We ran r2SCAN + SOC on holes in Ba3LaScS6 (R-3c) and found that its thermoelectric power at 900 K and a carrier density of 1e+18 cm⁻³ is 797 μV K⁻¹, its thermoelectric power at 900 K and a carrier density of 1e+19 cm⁻³ is 599 μV K⁻¹, its thermoelectric power at 900 K and a carrier density of 1e+20 cm⁻³ is 401 μV K⁻¹ and its thermoelectric power at 900 K and a carrier density of 1e+21 cm⁻³ is 207 μV K⁻¹.
We ran r2SCAN + SOC on ErPdP (Pnma) (remark: The undoped crystal's own electrons and holes change the coefficient by 10 μV/K or more up to 10¹⁹ per cm³ at 300 K, up to 10²⁰ at 600 K and up to 10²⁰ at 900 K, and the second set's often at heavier doping and lower temperature too. Those values, of which some even have their sign reversed, hang on the overlap, and on giving electrons and holes the same relaxation time. r2SCAN can close a real gap. In the DFT code and without spin-orbit coupling, HSE06 gives these bands no gap) and found that its undoped electrical conductivity over relaxation time along the a axis at room temperature is 1.3 ×10¹⁸ per Ω m s, its undoped electrical conductivity over relaxation time along the a axis at 600 K is 3.4 ×10¹⁸ per Ω m s, its undoped electrical conductivity over relaxation time along the a axis at 900 K is 5.6 ×10¹⁸ per Ω m s, its undoped electrical conductivity over relaxation time along the b axis at room temperature is 7.8 ×10¹⁸ per Ω m s, its undoped electrical conductivity over relaxation time along the b axis at 600 K is 17 ×10¹⁸ per Ω m s and its undoped electrical conductivity over relaxation time along the b axis at 900 K is 26 ×10¹⁸ per Ω m s.
When Bi2Sn3S8 (C2/m) is calculated with r2SCAN+rVV10 (remark: has imaginary modes; may be too low, without LO-TO splitting), the maximum phonon frequency is 332 cm⁻¹.
We ran HSE06 + SOC on electrons in ZnHfN2 (P3m1) and found that its maximum S²σ/τ at room temperature is 54 ×10¹⁰ W/(m K² s), its maximum S²σ/τ at 600 K is 100 ×10¹⁰ W/(m K² s) and its maximum S²σ/τ at 900 K is 140 ×10¹⁰ W/(m K² s).